Simulation summary

Calculations on an O atom (bonded to Mo, and to Si of the surface) of intact adsorbed MoO2Cl2 on p(2×2) asymmetric-dimer phase of clean Si0.5Ge0.5(100) (θ = 0.82 nm⁻²) with r2SCAN+rVV10 (remark: one random arrangement of the alloy; at best metastable, as a reacted form is lower) yield a r(O-Mo) of 1.84 Å, a r(O_ads–Si_surf) of 1.73 Å and a height z (z = 0 at the top heavy atom of the adsorbate-free surface) of 1.0 Å.
Calculations on the (O(S)–v(Mo)) defect complex in 2H-molybdenum disulphide (2H polytype, experimental lattice parameters, -2 charge state, C1-symmetric) with r²SCAN (remark: the structure may be metastable in r2SCAN) yield a smallest bond length r(O–Mo) at the defect centre of 1.906 Å and a net μ_spin of 0 μB.